First-principles data

When K2NiF4-type calcium orthogermanate (I4/mmm, tetragonal) (uniaxially strained by +1.5% along [110]) is calculated with TPSS, the strain-induced change in total energy is 1.520 meV atom⁻¹ and the uniaxial stress σ (positive in tension) is 2.962 GPa.

We ran MACE-MPA-0 (machine-learned potential) on RuCo6Ag3 intermetallic (P3m1, trigonal) (uniaxially strained by +3.6% along [1-100]) and found that its strain-induced change in total energy is 10.61 meV atom⁻¹ and its uniaxial stress σ (positive in tension) is 6.768 GPa.

We ran GFN1-xTB (tight binding) on Pt7Pb intermetallic (Fm-3m, cubic) (ε_biax = +2% in the (110) plane) and found that its strain-induced change in total energy is 4.523 meV atom⁻¹ and its average in-plane stress (tensile positive) is 2.580 GPa.

When Hg3Zn3Se4Te2 (P3m1, trigonal) (uniaxially strained by -3% along [0001]) is calculated with DFT (PBEsol), the strain-induced change in total energy is 5.643 meV atom⁻¹ and the uniaxial stress σ (positive in tension) is -2.107 GPa.

We ran rev-vdW-DF2 on Bi5SbS4Te5 (P3m1, trigonal) ((0001) biaxial strain, ε∥ = +2%, ε⊥ = 0) and found that its strain-induced change in total energy is 7.118 meV atom⁻¹ and its average in-plane stress (tensile positive) is 1.841 GPa.

We ran PET-OMat-S (machine-learned potential) on Hf2MnCo3 intermetallic (R-3m, rhombohedral) (ε_biax = -1% in the (0001) plane) and found that its strain-induced change in total energy is 2.536 meV atom⁻¹ and its average in-plane stress (tensile positive) is -3.045 GPa.

When NiPt3Si8 (Pm-3m) (+2.4% biaxial strain in the (110) plane, other dimensions held) is calculated with PET-OMAD-S (machine-learned potential), the strain-induced change in total energy is 15.92 meV atom⁻¹ and the average in-plane stress (tensile positive) is 6.646 GPa.

When keatite (silicon dioxide) (P43212, tetragonal) (+3.6% shear deformation between [001] and [110]) is calculated with non-SCC DFTB (tight binding), the strain-induced change in total energy is 1.152 meV atom⁻¹ and the σ_shear is 0.826 GPa.

When HfFe4Zr (F-43m) (+2% uniaxial strain along [001]) is calculated with DFT (LDA), the strain-induced change in total energy is 2.110 meV atom⁻¹ and the uniaxial stress σ (positive in tension) is 2.717 GPa.

When TiPdNiAl intermetallic (P-6m2, hexagonal) (ε_biax = -1% in the (10-10) plane) is calculated with DFT (PBEsol), the strain-induced change in total energy is 2.670 meV atom⁻¹ and the average in-plane stress (tensile positive) is -2.884 GPa.

We ran DFT (r2SCAN) on the titanium cobalt nickel silicide Ti2CoNiSi2 (R3m, rhombohedral) (ε_biax = +2% in the (0001) plane) and found that its strain-induced change in total energy is 7.467 meV atom⁻¹ and its average in-plane stress (tensile positive) is 4.129 GPa.

When CaAuGa6 intermetallic (P4/mmm, tetragonal) (ε_biax = -3% in the (001) plane) is calculated with DFT (r2SCAN), the strain-induced change in total energy is 1.233 meV atom⁻¹ and the average in-plane stress (tensile positive) is -0.857 GPa.

We ran PET-MAD-S 1.6 (machine-learned potential) on the thallium zinc fluoride Tl2ZnF4 (I4/mmm, tetragonal) ((001) biaxial strain, ε∥ = +2%, ε⊥ = 0) and found that its strain-induced change in total energy is 4.073 meV atom⁻¹ and its average in-plane stress (tensile positive) is 1.835 GPa.

We ran PET-OMat-S (machine-learned potential) on InGaS3 (P61) (-3% uniaxial strain along [0001]) and found that its strain-induced change in total energy is 3.068 meV atom⁻¹ and its uniaxial stress σ (positive in tension) is -1.311 GPa.

We ran PET-OMAD-S (machine-learned potential) on the strontium bismuth tin oxide SrBi2SnO6 (R3, rhombohedral) (ε_biax = -1.6% in the (10-10) plane) and found that its strain-induced change in total energy is 1.469 meV atom⁻¹ and its average in-plane stress (tensile positive) is -0.910 GPa.

When the barium copper selenide BaCu2Se2 (Pnma, orthorhombic) (ε_biax = +1.2% in the (001) plane) is calculated with MACE-MPA-0 (machine-learned potential), the strain-induced change in total energy is 1.702 meV atom⁻¹ and the average in-plane stress (tensile positive) is 0.984 GPa.